crystal	space group	case	functional	remark	result	lab value
niobium phosphide	P6₃/mmc	started as NiAs type	PBEsol	doubtful	average electron speed at the Fermi level 3.045 10⁵ m/s	-
L12 trinickel silicide	-	+3.6% biaxial strain in the (111) plane, other dimensions held	PBEsol	doubtful	density of states N(E) averaged over approximately EF ± 0.2 eV 0.488 states/eV per atom	-
TlSbSe₂	R3̄m	-	r2SCAN	doubtful: the gap is so narrow that the bands may be crossed or inverted	calculated energy gap 0.05 eV	TlSbSe2 (monoclinic, P21): band gap = 0.82 eV (single crystal)
TiNi₆Ge₃Si₃	P6̄m2	-	PET-OMat-S (machine-learned potential)	-	enthalpy of formation -0.38 eV atom⁻¹	-
BaAl₂HfO₆	P4/mmm	-	HSE06@PBE	-	calculated energy gap 3.83 eV	-
MoGeC₂	P3m1	-	PBEsol	without LO-TO splitting	highest phonon wavenumber at q = 0 (without LO–TO splitting) 709 cm-1	-
YReSi	P4/nmm	on the lattice of YMnSi	RPBE	-	density of states N(E) averaged over approximately EF ± 0.2 eV 0.787 states/eV per atom	-
bismuth antimonide	Fm3̄m	-	PBEsol+D3(BJ)	-	calculated energy gap 0.00 eV	-
ordered Na₀.₅Li₀.₅Cl	P4/mmm	-1.5% biaxial strain in the (001) plane	PBE	doubtful	softest optical mode frequency at q = 0 (negative if unstable) -71.44 cm-1	-
Hf₈C₃N₃	C2/m	-	optB88-vdW	-	density of states N(E) averaged over approximately EF ± 0.4 eV 0.444 states/eV per atom	-
strontiofluorite (strontium fluoride)	-	+2% biaxial strain in the (110) plane	PBE+D3(BJ)+SOC	-	strain energy Es 5.261 meV per atom; mean in-plane normal stress in the tension-positive convention 2.514 GPa	-
TaMoN2	P-6m2	-	PET-OMat-S (machine-learned potential)	-	softest optical mode frequency at q = 0 (negative if unstable) 148.3 cm-1	-